DFT (PBEsol) gives YAgCs₂F₆ (space group Fm3̄m, No. 225) a volume of 19 Å³ per atom. DFT (PBE) predicts that Nb₃AsP₂ (space group Cm, No. 8) has a density of states within about 0.4 eV of the Fermi level of 0.279 states/eV per atom.